DFT results

1. antiparallel HfSe2 homobilayer with an interlayer registry midway between AbC AcB and AbC BaC, registry given bottom first, anions in caps, symmetric dual-gate FET doping, electronic T = 300 K, frozen ions: rev-vdW-DF2 (remark: not checked against measurements) electronic free energy relative to AbC AcB stacking with 3×10¹³ electrons per cm² 12.89 meV per unit cell